Simulation summary

- HfNbTi2O8 (#1), neutral Nb-on-Ti antisite (NbTi) (site 1 of 2), 36-atom supercell, elemental reference states: r2SCAN meta-GGA (remark: doubtful: it includes the strain energy of another functional's geometry) defect formation energy 1.83 eV
- NiAgCu4 (#8), (010) facet, 5.5 Å slab: DFT (PBE) mean NN distance 2.537 angstrom, slab thickness d between the centres of the outermost atoms 4.018 angstrom, closest atom–atom distance 2.476 angstrom
- rock-salt yttrium nitride (#225), Zr substitutional on Y (ZrY), 25% Zr doping: HSE06 hybrid DFT computed energy gap between occupied and unoccupied states 0.000 eV
- RuNiGe2 (#26): MACE-MPA-0 (machine-learned potential) atomic volume 14.4 Å³ per atom
- ordered Cd0.5Zn0.5O (#156): DFT (PBEsol) unit-cell parameter a 3.372 angstrom, unit-cell parameter c 11.23 angstrom
- ZrSn2GeSi2N8 (#6): MACE-MPA-0+D3(BJ) (machine-learned potential) atomic volume 13.6 Å³ per atom
- LaCrO3 (Pnma), N substituting for O (site 2 of 2), 8.33% N: DFT-LDA (remark: not the ground state; doubtful) b-axis lattice constant 7.648 angstrom, average distance from the dopant site to its 2 nearest neighbors 1.850 angstrom, ΔV/V (per-atom volumes) -0.856 %
- TiV2MoO10 (#99): DFT (PBE) computed largest eigenvalue gap in the neighborhood of the Fermi level 1.312 eV, computed energy gap between occupied and unoccupied states 1.312 eV
- Sr2CaF6 (P-3m1), (11-20) surface, 3.9 Å film: PBE+D3 ionisation energy 6.70 eV
- ordered ZnS0.8Te0.2 (#119), (100) facet, 6.0 Å slab: DFT (PBE) surface energy 0.37 J/m²
- HfTa2NbC4 (P2/m), neutral Hf-on-Ta antisite (site 2 of 2), 32-atom cell: DFT (PBEsol) average outward displacement of the defect's nearest neighbors 0.027 angstrom, max. displacement of host atoms 0.030 angstrom
- Tl2Te5 (#87): PBE+D3(BJ) compression modulus 21 GPa
- TiSnSe4 (#74): PET-OMAD-S (machine-learned potential) atomic volume 23.9 Å³ per atom
- zinc-blende gallium phosphide, (110) facet, 5.8 Å slab: PBEsol+D3(BJ) ionisation energy 5.43 eV [measured: ionisation energy = 5.98 eV (single crystal, (110) face, 1x1 surface)]
- MgAl2N2 (#166), (11-20) facet, 7.6 Å slab: DFT-LDA E_vac − E_CBM 3.52 eV
- Ge3Si2C (#8), Ga substitutional on Ge (GaGe) (next to 1 C), 1/18 substitution: DFT (PBEsol) N(E) within ~0.4 eV of EF 0.109 states/eV per atom
- NaCr2S4 (P2/m), (110) surface, 6.0 Å film: DFT (PBE) magnetization M 0.71 μB per atom
- ordered RbCl0.5I0.5 (#123), (110) facet, 5.8 Å slab: PET-OMat-S+D3(BJ) (machine-learned potential) surface energy 0.22 J/m²
- La4P3N (#221): DFT (PBE) atomic volume 25.7 Å³ per atom
- ilmenite-type LiNbO3 (R-3), Zr substituting for Nb, 1 in 8: DFT (PBEsol) unit-cell parameter a 5.220 angstrom, unit-cell parameter c 14.15 angstrom, average distance from the dopant site to its 6 nearest neighbors 2.094 angstrom, ΔV/V (per-atom volumes) 1.009 %
- rutile MgF2 (P42/mnm), (100) surface, 7.0 Å film: HSE06@PBE ionisation energy 11.32 eV
- titanium hydride, (111)-oriented film, ca. 8 Å thick, outermost hydrogen exchanged for fluorine: optB86b-vdW work function Φ 4.27 eV
- ordered Sn0.5Ge0.5Se2 (#12), nanosheet, layer count 2: PET-OMAD-S+D3(BJ) (machine-learned potential) cleaving energy 0.65 J/m²
- Sc4InN5 (I4/m), Al substituting for Sc, 1 in 12: DFT (PBE) substitution energy 2.18 eV
- BiSbSeTe2 (#10), nanosheet, number of layers: 1: r2SCAN meta-GGA (remark: doubtful: it includes the strain energy of another functional's geometry) formation energy from the elements -0.25 eV per atom
- PtNi2 (#164), Ag substitutional on Ni (AgNi), 5.56% silver-substituted, -3% equibiaxial strain in (0001) ∥ cubic {111}: DFT-LDA N(E) within ~0.4 eV of EF 1.443 states/eV per atom, spin polarization P close to the Fermi level -56.24 %, net spin magnetic moment per cell 12.38 μB, maximum local spin moment 0.688 μB
- ZrTiO4 (Pnc2), neutral Ti-on-Zr antisite, 24-atom cell: DFT (PBE) average outward displacement of the defect's nearest neighbors -0.090 angstrom, max. displacement of host atoms 0.150 angstrom
- YScAlN3 (P3m1), (11-20) surface, 9.5 Å film: PET-OMat-S (machine-learned potential) surface energy 1.74 J/m²
- Sc2Ni2Sn (#127), (100) facet, 10.7 Å slab: SevenNet-l3i5 (machine-learned potential) surface energy 1.24 J/m²
- boron arsenide (#156), nanosheet, number of layers: 1: PW91 electron band mass 0.16 m₀
- rock-salt AgBr (Fm-3m), Se substituting for Br, 1 in 16: MACE-MPA-0 (machine-learned potential) substitution energy 0.90 eV
- GST124 (#160), nanosheet, number of layers: 1: vdW-DF-cx cleaving energy 0.44 J/m²